First-principles data

AlN, manganese atom occupying an aluminum lattice site, N↑ − N↓ equivalent to 3 μB at q = +1 and 4 μB at q = 0 / r²SCAN + one-dimensional multiphonon theory with HSE06 coupling (remark: from an extrapolated curve; other routes probably dominate; such values missed their lab check badly, and real capture can be far faster) / hole capture cross section by direct multiphonon emission at 300 K for the defect in charge state 0 8.9e-19 cm²
reaction cyclo[CCCHCHCH]* → CHCHCHCC* on Al/Cu-terminated η2-CuAl(001) (axes b < c < a) / harmonic transition-state theory on RPBE//rev-vdW-DF2 / log10(kf/s⁻¹) at 200 °C -5.6 / log10(kf/s⁻¹) at 300 °C -2.3 / log10(kf/s⁻¹) at 400 °C 0.1
inward-diffusion transition state of O at the ferromagnetic Ni(111) surface, most weakly held atom of an adsorbed O layer, 4.2 atoms per nm² (2 per cell), remainder left on the surface, between the shallow (≤ 2.15 Å) and deeper (2.15–4.3 Å) minima, both lowest-energy sites / rev-vdW-DF2 / magnitude of the largest host-atom displacement from all O in the simulation cell 0.28 angstrom / host-lattice strain energy per cell due to all O atoms 1.93 eV
bare a-Al₂O₃ surface, C atom (bonded to 3 H and Si; one of 3 alike) of intact adsorbed SiMe3(NMe2), areal coverage of 0.90 per square nanometer / PBEsol ΔSCF on r²SCAN+rVV10 geometries (remark: not checked against measurements; one small patch, and a learned potential made the glass; at best metastable, as a reacted form is lower) / C 1s binding energy shift vs. C bound to 3 H and Si in gas-phase DMATMS 0.52 eV
CCO on Rh(100) / rev-vdW-DF2 / d_min(C–Rh), adsorbate C to surface Rh 2.13 angstrom / adsorbate C–C bond length 1.35 angstrom / C–O bond length in the adsorbate 1.16 angstrom
*CH₃CCH₂ → *CH₂CCH₂ + *H on NiAl(100) (Al-terminated) / optB88-vdW//rev-vdW-DF2 (remark: not checked against measurements) / ΔE_rxn (species adsorbed separately) -0.46 eV
cubic BN (F-43m) with Cd on 1.56% of the B sites (1.3×10²¹ cm⁻³), periodic array of neutral dopants, at the undoped r2SCAN lattice, no spin-orbit coupling / DFT-r2SCAN (remark: not checked against measurements; one dopant per cell can't show mixed charge states) / number of free carriers per dopant atom in the host bands 0.00
pristine Si(100) in the p(2×2) buckled-dimer reconstruction after an uptake of 8.5 Cl atoms nm⁻², recoil ejection of Cl from the surface, PKA: outermost Cl with 1 Cl–Si bond to the surface, E_PKA = 4.509 eV, direction: outward normal, cell: 1.18 nm², temperature: 0 K, one trajectory / r²SCAN molecular dynamics (remark: may be off, as the trajectory didn't conserve energy well) / ΔE_pot(t = 306.46 fs) 3.13 eV
a-InGaZnO₄ (cooling rate 270 K/ps), O atom (of a hydroxyl; neighbours In at 2.10 Å (which has 5 O), Zn at 2.14 Å (4 O), Zn at 2.23 Å (4 O); H at 0.975 Å; 0.97 Å from the defect) at interstitial H (charge +1; as a hydroxyl; nearest metals Zn at 2.3 Å, Zn at 2.6 Å, In at 2.7 Å, Ga at 2.7 Å and Zn at 2.7 Å) / LAK ΔSCF on r²SCAN geometries (remark: a learned potential made the glass; without the cell's charged background, about 0.2 eV higher per unit of positive charge) / O 1s core-level binding energy shift relative to the O average in the defect-free film 1.62 eV
amorphous Ga-Zn-O with Ga:Zn = 2:1, O atom (neighbours Ga at 1.88 Å (which has 4 O), Ga at 1.92 Å (4 O), Zn at 2.05 Å (4 O), Zn at 2.11 Å (4 O)), sample 6, generated by quenching, no defect introduced, smeared by 1 eV, energy axis anchored to the peak position measured for ZnO / r²SCAN with half a core hole (remark: not checked against measurements; a learned potential made the glass) / absorption cross-section at the only O K-edge peak 1.58 Mb
amorphous-phase MgSiO₃, reaction Mg-O + HCl → Mg-Cl + H-O of one molecule with one Mg-O bond, representative Mg–O bond of 1.92 Å, attacked Mg 6-coordinated by O, leaving O bonded to 1 Si and 2 Mg at 127° and 128° to the bond, product state / r²SCAN+rVV10 (remark: a learned potential made the glass; other bonds change too; the molecule falls apart with no barrier) / Mg–O distance for the scissile bond (attacked to departing atom) 2.87 angstrom / Mg···Cl separation of the attacked centre and the guest molecule's Cl 2.37 angstrom / distance between the attacking molecule's chlorine and the transferring hydrogen 3.00 angstrom / d(O_leaving–H_transferred) 0.99 angstrom
amorphous indium gallium zinc oxide with an atomic ratio of In:Ga:Zn = 3:1:1, O atom (bonded to 1 In and 3 Zn at 1.93 to 2.15 Å), pristine, quenched model 6 / HSE06 on r²SCAN geometries (remark: such values missed their lab check; a learned potential made the glass) / ¹⁷O NMR quadrupolar coupling parameter C_Q -1.53 MHz